Compound & Case & Method & Remark & (0/2−) thermodynamic transition level below the conduction band edge [eV] \\
\hline
O_i in low-density a-InGaZnO$_{4}$ (ρ = 5.53 g/cm³) & site hosting a peroxide anion at net defect charge 0, cation–O distances 1.87 Å (Ga) and 1.95 Å (Zn) for one atom, 1.96 and 2.19 Å (both Zn) for the other & HSE06 & a learned potential made the glass; not checked against measurements, and a related check on crystals missed; the RPA puts such levels lower in energy; one site in one model; includes a lasting rearrangement of the glass & 1.05 \\